Simulation summary

Crystal	Symmetry	System	Method	Average DOS within approximately ±0.4 eV of the Fermi level [states/eV per atom]
BaMgCu	P4/nmm	neutral Mg vacancy, 24-atom cell	DFT-r2SCAN	0.701